Simulation summary

LiCaN (Pnma) was studied in r2SCAN meta-GGA, where its K0 equals 75 GPa. Within r2SCAN meta-GGA, the (101) chalcopyrite lithium indium telluride surface is found to have a surface energy σ of 0.36 J m-2. Within AFQMC on cohesion (against r²SCAN), Li2MgGeTe4 (I-4) is found to have an auxiliary-field quantum Monte Carlo correction to the cohesive energy of 0.09 eV atom⁻¹. Within HSE06 hybrid DFT, Be2SeS (R3m) is found to have a computed smallest direct gap of 4.76 eV.